Calculated properties

Compound	Case	Functional	Lowest Hirshfeld spin population on one C atom	Highest Hirshfeld spin population on one C atom
gaseous C7F8⁺	doublet, cation of: octafluorotoluene	ωB97X-D3(BJ)	-0.04	0.22